{"compound": "P4mm PbTiO3(001) slab between two SrO-terminated SrRuO3(001) electrodes held at the same potential", "system": "21 cation planes thick, ending in TiO2, cubic perovskite SrRuO3 strained to fit the film, abrupt single-domain model, planes counted from the interface that the polarization points away from", "method": "r²SCAN+rVV10", "remark": "not checked against measurements", "density of states at the Fermi level in cation plane 7 [per eV per cation]": 5.1e-07, "density of states at the Fermi level in cation plane 8 [per eV per cation]": 1.4e-07, "density of states at the Fermi level in cation plane 9 [per eV per cation]": 4.5e-08, "density of states at the Fermi level in cation plane 10 [per eV per cation]": 3.9e-08, "density of states at the Fermi level in cation plane 11 [per eV per cation]": 6.6e-08, "density of states at the Fermi level in cation plane 12 [per eV per cation]": 2.4e-07}
{"compound": "Pt(001)/P4mm-PbTiO3(001)/Pt(001) junction in short circuit", "system": "17 cation planes thick, ending in PbO, at -2% biaxial strain, fcc Pt strained to fit the film, abrupt single-domain model, planes counted from the interface that the polarization points away from", "method": "r²SCAN+rVV10", "remark": "not checked against measurements", "density of states at the Fermi level in cation plane 7 [per eV per cation]": 6.2e-06, "density of states at the Fermi level in cation plane 8 [per eV per cation]": 9.7e-07, "density of states at the Fermi level in cation plane 9 [per eV per cation]": 7.1e-07, "density of states at the Fermi level in cation plane 10 [per eV per cation]": 4.4e-07, "density of states at the Fermi level in cation plane 11 [per eV per cation]": 4.4e-06, "density of states at the Fermi level in cation plane 12 [per eV per cation]": 1e-05}
{"compound": "ferroelectric Pca2_1 Hf0.5Zr0.5O2(001) film sandwiched between W(110) electrodes under short-circuit conditions", "system": "8 cation planes thick, ordered alloy, bcc W strained to fit the film, abrupt single-domain model, polarization counted from cubic fluorite, with Ti in place of all the outermost cations at its top interface, polarized toward the top interface, planes counted from the interface that the polarization points away from", "method": "r²SCAN+rVV10", "remark": "not checked against measurements", "density of states at the Fermi level in cation plane 7 [per eV per cation]": 0.010, "density of states at the Fermi level in cation plane 8 [per eV per cation]": 0.35}
{"compound": "polar orthorhombic Hf0.5Zr0.5O2(001) thin film (space group Pca2_1) with cobalt-terminated CoSi2(001) top and bottom electrodes shorted together", "system": "8 cation planes thick, ordered alloy, fluorite-type CoSi2 strained to fit the film, abrupt single-domain model, polarization counted from cubic fluorite, polarized from bottom to top, with one O moved from the film's outermost layer into the electrode at the top interface, one per 53 Å², neutral cell, planes counted from the interface that the polarization points away from", "method": "r²SCAN+rVV10", "remark": "not checked against measurements; the electrode is strained by up to 5.1%", "density of states at the Fermi level in cation plane 7 [per eV per cation]": 0.012, "density of states at the Fermi level in cation plane 8 [per eV per cation]": 0.15}
{"compound": "ferroelectric orthorhombic (Pca2_1) Hf0.5Zr0.5O2(001) sandwiched between VN(110) electrodes under short-circuit conditions", "system": "8 cation planes thick, ordered alloy, rock-salt VN strained to fit the film, single domain, polarization counted from cubic fluorite, planes counted from the interface that the polarization points away from", "method": "r²SCAN+rVV10", "remark": "not checked against measurements; the electrode is strained by up to 6.4%; an electrode reconstructed; an interface reacted", "density of states at the Fermi level in cation plane 7 [per eV per cation]": 0.0045, "density of states at the Fermi level in cation plane 8 [per eV per cation]": 0.059}